Computed values

Formula	Space group	System	Theory	Remark	Result
HfZrO4	Pc	N migration by the interstitial mechanism, an ordered alloy, path: the lowest for long-range travel along one line, charge +3	hybrid DFT (HSE06)	a rival form or path lies close; not checked against measurements	lowest principal component of the activation elastic dipole tensor, transition state minus the orientation average of the ground state (positive if the crystal expands) -12.5 eV; intermediate principal component of the activation elastic dipole, saddle point minus orientation-averaged ground state (positive if it expands the crystal) 2.4 eV; maximum eigenvalue of the elastic dipole difference P_saddle − ⟨Pgs⟩, with ⟨ ⟩ the average over orientations (positive = expansive) 12.1 eV
surface reaction CHCCHC* + O* ⟶ CCHCC* + OH* on the Co(0001) slab	-	-	RPBE//rev-vdW-DF2	-	barrier height from the separately adsorbed reactants 1.59 eV
aqueous-phase Si–H hydrolysis by H2O in the Si(SiH3)3-H cluster model of Si	-	associative pathway in pure water, 3 extra explicit H2O	LC-ωPBE-D3(BJ)/SMD//B3LYP-D4	this method missed its lab check	complexation free energy at 25 °C (reactant complex minus separated reactants) 21.1 kJ mol⁻¹; ΔG(separated reactants → intermediate adduct) at 25 °C 127.4 kJ mol⁻¹; Gibbs free energy of TS2 (Si–H cleavage and 2 H transfers) relative to the separated reactants at 25 °C 146.7 kJ mol⁻¹; relative Gibbs energy of the post-reaction complex (25 °C, separated reactants as zero) -17.2 kJ mol⁻¹
the aqueous reaction H3PO4 + Zn(OH)(OIn(OH)2(H2O))(H2O)2 → Zn(OH)(OP(O)(OH)2)(H2O)2 + In(OH)3(H2O)	-	undissociated molecules at 1 mol/L in pure water, no explicit solvent	PBE0-D3(BJ)/SMD//B3LYP-D4	checked against only a few measurements	Gibbs free energy change for the reaction at 25 °C -11.7 kJ mol⁻¹
amorphous InGaZnO4 (cooled at 3 K/ps)	-	Ga atom (bonded to 5 O; 3.41 Å from the defect) at interstitial H (charge -1; as H on metal; nearest metals Zn at 1.6 Å, Zn at 1.8 Å, Ga at 2.8 Å, Ga at 3.0 Å and In at 3.1 Å)	LAK on r²SCAN geometries	such values missed their lab check; a learned potential made the glass; usually not the lowest form at this charge	nuclear quadrupole coupling constant C_Q of ⁷¹Ga 11.2 MHz
near-interface Ti_Zn plus H in an a-Al2O3/a-InGaZn4O7 stack	-	distance from interface 1 into the amorphous InGaZn4O7: 2.3 Å	DFT (r2SCAN)	one site in one model; includes a wider rearrangement of the stack; not checked against measurements	EB, positive when bound, relative to interstitial H 6.9 Å deep in amorphous InGaZn4O7, EF = E_VBM of amorphous InGaZn4O7 -0.61 eV; H dissociation energy to interstitial H 6.9 Å into a-InGaZn4O7, EF at mid-gap of a-InGaZn4O7 -0.61 eV; EB, positive when bound, relative to interstitial H 6.9 Å deep in amorphous InGaZn4O7, EF = E_CBM of amorphous InGaZn4O7 -0.61 eV
TiI4 + N2H4 → Ti(NH2NH)I3 + HI (gas-phase protonolysis)	-	-	ωB97X-D3(BJ)	-	length of the first reactant's titanium–iodine bond undergoing reaction 2.49 Å; Mayer bond order of the first reactant's reacting titanium–iodine bond 1.33; Hirshfeld stockholder charge of the first reactant's titanium atom 0.17 e; length of the reacting H–N bond in the second reactant 1.02 Å; Mayer bond order (MBO) of the reactive H–N bond in the second reactant 0.99
the gas-phase dissociative electron attachment e⁻ + FeCl2(CO) → FeCl(CO)⁻ + Cl	-	-	ωB97M-V//ωB97X-D3(BJ)	not checked against measurements; spin-contaminated	thermodynamic threshold energy at 0 K 2.32 eV
amorphous Al2O3 surface bearing 7.2 OH groups per nm²	-	bis(ethylbenzene)molybdenum adsorbed on a full inhibitor layer of ethanol (bound by EtOH + OH* → C2H5O* + H2O; 5.4 per nm²), A = 1.11 nm² per cell	transition-state theory on r²SCAN+rVV10	not checked against measurements; crowded by its periodic images; one patch of a glass that a learned potential made; the slab has a lower form; with estimated vibrations	Arrhenius activation energy for molecular desorption (250 °C) 0.61 eV; log10 of the desorption prefactor of the molecularly adsorbed species in s⁻¹ at 250 °C 18.4; log10 k_des (k_des in s⁻¹) for desorption of the intact molecule at 150 °C 11.2; log10 k_des (k_des in s⁻¹) for desorption of the intact molecule at 250 °C 12.6
Al at the Σ11 (332)[1-10] symmetric tilt grain boundary in fcc Cu	-	substituting for Cu, 0.83 solute atoms per nm²	DFT (r2SCAN)	-	d_min(Al-Cu) 2.52 Å; Bader charge of the Al solute 1.54 e; segregation-induced normal expansion of the grain boundary, relative to the undecorated boundary 0.02 Å
interstitial H in amorphous In-Ga oxide (In:Ga = 1:5)	-	-	DFT (r2SCAN)	a learned potential made the glass; not checked against measurements; some of its traps are shallow in r2SCAN, and may ionise in a larger cell	SD over sites of E(OH beside 2 trapped e⁻) − E(hydride) at q = -1 0.28 eV
AlN:Zn,O (rock salt, Zn cation fraction 2.08%, O anion fraction 2.08%)	-	fully relaxed Al47ZnN47O supercell, one special quasi-random structure	HSE06 on r²SCAN+rVV10 geometries	this method missed its lab check	computed energy band gap (counting any defect levels) 5.97 eV
silver	Fm-3m	close-packed A-step edge (square microfacet) on the (111) face, vicinal model: unreconstructed (557), single-height steps, terrace width = 14.1 Å	DFT-PBEsol	-	relaxation-induced lowering of the step energy E_step per repeat unit along the edge 38 meV; additional missing neighbours per period along the step compared with the terraces (within 3.44 Å) 2; period along the step edge 2.87 Å; step height 2.34 Å
amorphous Ta2O5 surface bearing 4.7 OH groups per nm²	-	reaction O-H* + Ru(EtCp)(dmpd) → O-Ru(EtCp)* + Hdmpd (Ru(EtCp)(dmpd) = (2,4-dimethylpentadienyl)(ethylcyclopentadienyl)ruthenium), A = 1.27 nm² per cell	rev-vdW-DF2//r²SCAN+rVV10	not checked against measurements; one patch of a glass that a learned potential made; the slab has a lower form	reaction energy before product desorption, relative to the separated reactants -0.73 eV; ΔE_rxn (separated reactants → separated products) 1.12 eV; ΔE_rxn (separated reactants → separated products, surface annealed) 0.26 eV; reaction energy for desorption of the gaseous product 1.85 eV
Zn substituting for W in free-standing monolayer 2H-WS2	-	-	dielectric-dependent range-separated hybrid r²SCAN	-	highest thermodynamically stable charge state 1 e; stable charge state, min. -2 e
gas-phase dissociative electron attachment e⁻ + TiCl3(NMe2) → TiCl2(NMe2)⁻ + Cl	-	-	r²SCAN-D4//ωB97X-D3(BJ)	not checked against measurements	thermodynamic threshold energy at 0 K 3.39 eV
β-Si3N4(0001) (NH2: 6.0 nm⁻², NH: 6.0 nm⁻²)	-	etch step (*N)2(*NH)SiF + H2S(g) → (*N)2SiF(SH)···*NH2 (H2S adding across the Si-N back bond (to *NH)), simulation cell of 1.50 nm²	r²SCAN+rVV10	not checked against measurements	E_ads = E(surface + reactant) − E(surface) − E(reactant) -0.31 eV; relative energy of the product (separated reactants = 0) 0.97 eV
CdTe	F-43m	90° Shockley partial, Burgers vector 1/6⟨112⟩, line along ⟨110⟩, glide plane (111), lowest core structure found, dipole array with cores 21 Å apart	dielectric-dependent r²SCAN hybrid on r²SCAN geometries	the same calculation in HSE06 missed its lab check; the cell has little or no gap, so it may not be converged	energy of the highest occupied state above the bulk valence band maximum, taken over both cores, for a bulk band gap of 1.82 eV 1.14 eV; lowest unoccupied state above the bulk valence band maximum, over both dislocation cores, for a bulk band gap of 1.82 eV 1.64 eV
gaseous nitric acid (HNO3)	-	N atom (bonded to 3 O), isolated molecule	r²SCAN ΔSCF on r²SCAN+rVV10 geometries	-	N 1s binding energy (referenced to the vacuum level, calibrated to one measured line) 414.41 eV; EB(N 1s) − EB(N 1s of N bonded to 3 H in gas-phase NH3) 8.89 eV; initial-state contribution to the N 1s core-level shift relative to N bonded to 3 H in gas-phase NH3 9.18 eV; final-state component ΔE_final of the N 1s shift from N bonded to 3 H in NH3 gas -0.29 eV
a Ga dangling bond (backed by three N) near the interface of SiO2 on the polar faces of GaN	-	0.7 Å into the GaN from interface 1, the Ga face, (0001), of GaN against SiO2, total charge 0, reaction: Ga-H + HF → Ga-F + H2	RPBE	one path at one site in one model; the H2 is bound to the site; an end point may not be fully relaxed; more than one step, with one saddle converged; not checked against measurements	relative energy of the transition structure (zero: neutral passivated defect alone + gaseous HF) 0.61 eV
isolated system of one neutral krypton atom and one neutral tin atom	-	best candidate found for the electronic ground state	scalar-relativistic r²SCAN	-	HOMO eigenvalue at an interatomic distance of 0.7 Å -3.25 eV; HOMO eigenvalue at an interatomic distance of 0.8 Å -3.33 eV; HOMO eigenvalue at an interatomic distance of 0.9 Å -3.32 eV; HOMO eigenvalue at an interatomic distance of 1 Å -3.41 eV; HOMO eigenvalue at an interatomic distance of 1.1 Å -3.49 eV; HOMO eigenvalue at an interatomic distance of 1.2 Å -3.54 eV
BMe3 adsorbed on fluorinated monoclinic HfO2(-111), with 18.3 F per nm²	-	coverage 0.76 per nm², intact	r²SCAN+rVV10	the surface is metastable, as it has a lower form	slab deformation energy 0.01 eV; adsorbate contribution to the deformation energy 0.03 eV; interaction energy of the deformed adsorbate and surface -0.47 eV; non-local van der Waals contribution to the adsorption energy -0.31 eV
amorphous gallium zinc oxide (Ga:Zn = 1:2 in atomic ratio) with interstitial hydrogen	-	q = +1, hydroxyl with O–Ga = 2.04 Å and O–Zn = 2.08 Å, next O at 2.01 Å from H	DFT (r2SCAN)	a learned potential made the glass; this method's wavenumbers just missed their lab check	ω(O-H), harmonic stretch 3472 1/cm; r(O–H) 0.979 Å; Bader charge on H 0.59 e
alpha-Ga2O3	R-3c	C on O's site	r²SCAN with HSE06 band edges	the host's gap may be too narrow	(0/+2) level relative to the valence band maximum 2.74 eV; (0/+2) level's depth below the conduction band minimum 1.90 eV; (-1/0) level relative to the valence band maximum 2.82 eV; (-1/0) level's depth below the conduction band minimum 1.82 eV; (-2/-1) level relative to the valence band maximum 3.99 eV; (-2/-1) level's depth below the conduction band minimum 0.65 eV
amorphous In-Ga-Zn-O (In:Ga:Zn = 1:1:4)	-	Zn atom (bonded to 4 O and 1 H; to 5 O without the defect; 1.78 Å from the defect) at interstitial H (charge -1; as H on metal; nearest metals Zn at 1.6 Å, Zn at 1.8 Å, In at 2.9 Å, Zn at 3.0 Å and In at 3.3 Å)	LAK on r²SCAN geometries	such values missed their lab check; a learned potential made the glass; usually not the lowest form at this charge; the sign means little, as η is near 1	⁶⁷Zn quadrupolar coupling constant C_Q -17.1 MHz
clean (0001) surface of ruthenium	-	reaction C2H5O* → C2H5* + O* at a full inhibitor layer of ethanol (bound by EtOH → C2H5O* + ½ H2; 5.7 per nm²), A = 1.57 nm² per cell	transition-state theory on rev-vdW-DF2//r²SCAN+rVV10	r2SCAN+rVV10 missed its lab check on layers' densities and losses; the loss may only thin the layer; the product can fall back, so it assumes a further step that takes 1 s; the products may lie far above their lowest places; the reference surface relaxed to a lower form; with estimated vibrations	log10 of the site-normalized net reaction rate in s⁻¹ at 150 °C, with competing channels neglected -3.2; log10 of the site-normalized net reaction rate in s⁻¹ at 250 °C, with competing channels neglected -2.5; log10 of the site-normalized net reaction rate in s⁻¹ at 350 °C, with competing channels neglected -2.2; log10 of the site-normalized net reaction rate in s⁻¹ at 450 °C, with competing channels neglected -2.0
gas-phase DEA reaction WH2F4 + e⁻ → WH2F3 + F⁻	-	-	PBE0-D3(BJ)//ωB97X-D3(BJ)	not checked against measurements	thermodynamic threshold energy at 0 K 1.56 eV
unsupported (111) nanosheet comprising 2 cationic layers of orthorhombic Pca21-ZrO2	-	top and bottom surfaces each with 4 adsorbed H2O per 46 Å² cell, polar direction c	HSE06 on r²SCAN+rVV10 geometries	not checked against measurements; some molecules are loosely bound and turn easily; sensitive to the arrangement of H; the k-mesh can miss a band edge	bulk-referenced electron affinity (positive polarization face) 0.99 eV; electron affinity from the bulk CBM at the negative polar surface 1.37 eV
wz-GaN with a cation-site B concentration of 8.33%	-	(0001) film, -1% biaxial strain, one Ga44B4N48 SQS	DFT (LDA)	the same calculation in r2SCAN+rVV10 missed its lab check	ε∞ (E ⊥ c) 5.55; high-frequency relative permittivity ε∞ along c 5.83
amorphous MoO3 with 4.1 OH/nm² (model of the native oxide on Mo)	-	reaction pyridine → C5H5N(H)* (in which the surface's O-H bond parts, with what it took from the surface in brackets), A = 1.46 nm² per cell	ωB97M-V//r²SCAN+rVV10	not checked against measurements; one patch of a glass that a learned potential made; other bonds change too	reaction energy before product desorption, relative to the separated reactants -1.75 eV
amorphous In-Ga-Zn-O (In:Ga:Zn = 4:1:1)	-	O atom (bonded to 3 In; to 4 In without the defect; 2.83 Å from the defect) at interstitial H (charge -1; as a hydroxyl; nearest metals In at 2.6 Å, In at 2.6 Å, Zn at 2.7 Å, In at 2.8 Å and In at 2.8 Å)	LAK on r²SCAN geometries	such values missed their lab check; a learned potential made the glass; metals trap two of the electrons, and in HSE06 such forms are almost never as stable as charge +1; the sign means little, as η is near 1	¹⁷O quadrupole coupling C_Q (eQV_zz/h) 3.42 MHz
Ti(CH3NCH2)(N(CH3)2)3 adsorbed on Si-terminated C54-TiSi2(111)	-	-	rev-vdW-DF2	this method missed its lab check	formation energy referenced to solid Ti and gas-phase CH4, NH3 and H2 4.51 eV